With PBE0-D3(BJ), we obtain for the gas-phase reaction SeH(OH) → SeH + OH (remark: not checked against measurements) a bond dissociation enthalpy at 298 K of 252.3 kJ/mol and a reaction entropy at 298 K and 1 bar of 126 J/(mol K).

With ωB97M(2)//PBE0-D3(BJ), we obtain for the gas-phase reaction Al(GeH3)Cl2 → AlCl2 + GeH3 (remark: not checked against measurements) a bond dissociation enthalpy at 298 K of 288.7 kJ/mol.

With ωB97M-V//PBE0-D3(BJ), we obtain for the gas-phase reaction AlMe2(NMe2) → AlMe(NMe2) + Me (remark: not checked against measurements) a bond dissociation enthalpy at 298 K of 362.5 kJ/mol, a Gibbs energy of reaction at 298 K and 1 bar of 316 kJ/mol, a Gibbs energy of reaction at 500 K and 1 bar of 284 kJ/mol and a Gibbs energy of reaction at 700 K and 1 bar of 251 kJ/mol.

Calculations on the gas-phase reaction AlCl3(OH2) → AlCl3 + H2O with PBE0-D3(BJ) (remark: this method missed its lab check) yield a bond dissociation enthalpy at 298 K of 110.1 kJ/mol and a reaction entropy at 298 K and 1 bar of 127 J/(mol K).

Calculations on the gas-phase reaction GaH3(C2H4) → GaH3 + C2H4 with ωB97M-V//PBE0-D3(BJ) (remark: this method missed its lab check; a ligand is only loosely held) yield a bond dissociation enthalpy at 298 K of 34.5 kJ/mol, a Gibbs energy of reaction at 298 K and 1 bar of -1 kJ/mol, a Gibbs energy of reaction at 500 K and 1 bar of -25 kJ/mol and a Gibbs energy of reaction at 700 K and 1 bar of -48 kJ/mol.

With ωB97M(2)//PBE0-D3(BJ), we obtain for the gas-phase reaction GeMe3Cl → GeMe3 + Cl a bond dissociation enthalpy at 298 K of 439.9 kJ/mol.

Calculations on the gas-phase reaction W(CO)5(NCMe) → W(CO)5 + MeCN (NCMe: acetonitrile) with ωB97M(2)//PBE0-D3(BJ) (remark: this method missed its lab check) yield a bond dissociation enthalpy at 298 K of 150.6 kJ/mol.

Calculations on the gas-phase reaction IrCl(PF3)2 → IrCl(PF3) + PF3 with r2SCAN-D4//PBE0-D3(BJ) (remark: not checked against measurements; spin-orbit coupling is treated only roughly) yield a bond dissociation enthalpy at 298 K of 284.9 kJ/mol.

Calculations on the gas-phase reaction HfCl4(NCMe) → HfCl4 + MeCN (NCMe: acetonitrile) with PBE0-D3(BJ) (remark: not checked against measurements) yield a bond dissociation enthalpy at 298 K of 66.7 kJ/mol and a reaction entropy at 298 K and 1 bar of 135 J/(mol K).

With ωB97M(2)//PBE0-D3(BJ), we obtain for the gas-phase reaction AlBr3(OMe2) → AlBr3 + Me2O (remark: this method missed its lab check) a bond dissociation enthalpy at 298 K of 131.5 kJ/mol.

With PBE0-D3(BJ), we obtain for the gas-phase reaction Cu(acac)(C2Me2) → Cu(acac) + butyne (C2Me2: 2-butyne, acac: acetylacetonato, butyne: 2-butyne) (remark: this method missed its lab check) a bond dissociation enthalpy at 298 K of 162.4 kJ/mol and a reaction entropy at 298 K and 1 bar of 164 J/(mol K).

With ωB97M(2)//PBE0-D3(BJ), we obtain for the gas-phase reaction WF6 → WF5 + F a bond dissociation enthalpy at 298 K of 490.4 kJ/mol.

With r2SCAN-D4//PBE0-D3(BJ), we obtain for the gas-phase reaction TiH3 → TiH2 + H (remark: not checked against measurements) a bond dissociation enthalpy at 298 K of 248.2 kJ/mol.

With ωB97M(2)//PBE0-D3(BJ), we obtain for the gas-phase reaction ScCl3(PMe3) → ScCl3 + PMe3 (remark: not checked against measurements) a bond dissociation enthalpy at 298 K of 153.2 kJ/mol.

Calculations on the gas-phase reaction WCl(NMe2)5 → W(NMe2)5 + Cl with r2SCAN-D4//PBE0-D3(BJ) (remark: the functionals disagree widely) yield a bond dissociation enthalpy at 298 K of 375.5 kJ/mol.

With ωB97M(2)//PBE0-D3(BJ), we obtain for the gas-phase reaction Mn(MeCp)(CO)3 → Mn(CO)3 + MeCp (remark: not checked against measurements; far from the other functionals; a ground state's spin is unsure) a bond dissociation enthalpy at 298 K of 640.8 kJ/mol.

Calculations on the gas-phase reaction Pt(CO)3(PMe3) → Pt(CO)2(PMe3) + CO with PBE0-D3(BJ) (remark: not checked against measurements) yield a bond dissociation enthalpy at 298 K of 79.6 kJ/mol and a reaction entropy at 298 K and 1 bar of 167 J/(mol K).

With ωB97M-V//PBE0-D3(BJ), we obtain for the gas-phase reaction Li(EtCp) → Li + EtCp (remark: not checked against measurements) a bond dissociation enthalpy at 298 K of 348.8 kJ/mol, a Gibbs energy of reaction at 298 K and 1 bar of 308 kJ/mol, a Gibbs energy of reaction at 500 K and 1 bar of 280 kJ/mol and a Gibbs energy of reaction at 700 K and 1 bar of 252 kJ/mol.

Calculations on the gas-phase reaction TaCl4(OPh) → TaCl4 + OPh with ωB97M-V//PBE0-D3(BJ) (remark: not checked against measurements) yield a bond dissociation enthalpy at 298 K of 299.6 kJ/mol, a Gibbs energy of reaction at 298 K and 1 bar of 245 kJ/mol, a Gibbs energy of reaction at 500 K and 1 bar of 206 kJ/mol and a Gibbs energy of reaction at 700 K and 1 bar of 168 kJ/mol.

Calculations on the gas-phase reaction SiH2Cl2 → SiH2Cl + Cl with CCSD(T)//PBE0-D3(BJ) yield a bond dissociation enthalpy at 298 K of 456.4 kJ/mol.

With ωB97M-V//PBE0-D3(BJ), we obtain for the gas-phase reaction WMe6 → WMe5 + Me a bond dissociation enthalpy at 298 K of 152.8 kJ/mol, a Gibbs energy of reaction at 298 K and 1 bar of 95 kJ/mol, a Gibbs energy of reaction at 500 K and 1 bar of 58 kJ/mol and a Gibbs energy of reaction at 700 K and 1 bar of 21 kJ/mol.

With PBE0-D3(BJ), we obtain for the gas-phase reaction ZrEtCl3 → ZrCl3 + Et (remark: not checked against measurements) a bond dissociation enthalpy at 298 K of 267.7 kJ/mol and a reaction entropy at 298 K and 1 bar of 171 J/(mol K).

With ωB97M-V//PBE0-D3(BJ), we obtain for the gas-phase reaction Al(CH2Ph)Cl2 → AlCl2 + CH2Ph (remark: not checked against measurements) a bond dissociation enthalpy at 298 K of 300.6 kJ/mol, a Gibbs energy of reaction at 298 K and 1 bar of 249 kJ/mol, a Gibbs energy of reaction at 500 K and 1 bar of 210 kJ/mol and a Gibbs energy of reaction at 700 K and 1 bar of 172 kJ/mol.

Calculations on the gas-phase reaction Hf(NMe2)(OMe)3 → Hf(NMe2)(OMe)2 + OMe with PBE0-D3(BJ) (remark: not checked against measurements) yield a bond dissociation enthalpy at 298 K of 461.9 kJ/mol and a reaction entropy at 298 K and 1 bar of 160 J/(mol K).

Calculations on the gas-phase reaction Ru(C6H6)(cod) → Ru(cod) + C6H6 (cod: 1,5-cyclooctadiene) with ωB97M(2)//PBE0-D3(BJ) (remark: not checked against measurements; far from the other functionals) yield a bond dissociation enthalpy at 298 K of 298.7 kJ/mol.

With PBE0-D3(BJ), we obtain for the gas-phase reaction SiH2Br2 → SiH2Br + Br a bond dissociation enthalpy at 298 K of 375.6 kJ/mol and a reaction entropy at 298 K and 1 bar of 139 J/(mol K).

With r2SCAN-D4//PBE0-D3(BJ), we obtain for the gas-phase reaction ZrCl(OH)3 → ZrCl(OH)2 + OH (remark: not checked against measurements) a bond dissociation enthalpy at 298 K of 511.0 kJ/mol.

Calculations on the gas-phase reaction CdF → Cd + F with ωB97M-V//PBE0-D3(BJ) yield a bond dissociation enthalpy at 298 K of 256.0 kJ/mol, a Gibbs energy of reaction at 298 K and 1 bar of 231 kJ/mol, a Gibbs energy of reaction at 500 K and 1 bar of 213 kJ/mol and a Gibbs energy of reaction at 700 K and 1 bar of 195 kJ/mol.

With CCSD(T)//PBE0-D3(BJ), we obtain for the gas-phase reaction Ga(thd) → Ga + thd (thd: 2,2,6,6-tetramethyl-3,5-heptanedionato) (remark: not checked against measurements) a bond dissociation enthalpy at 298 K of 426.9 kJ/mol.

With CCSD(T)//PBE0-D3(BJ), we obtain for the gas-phase reaction Ca(NMe2)2 → Ca(NMe2) + NMe2 (remark: not checked against measurements) a bond dissociation enthalpy at 298 K of 263.5 kJ/mol.

With CCSD(T)//PBE0-D3(BJ), we obtain for the gas-phase reaction BF3(PH3) → BF3 + PH3 (remark: a ligand is only loosely held) a bond dissociation enthalpy at 298 K of 7.4 kJ/mol.

With PBE0-D3(BJ), we obtain for the gas-phase reaction ZnClBr → ZnCl + Br a bond dissociation enthalpy at 298 K of 370.1 kJ/mol and a reaction entropy at 298 K and 1 bar of 129 J/(mol K).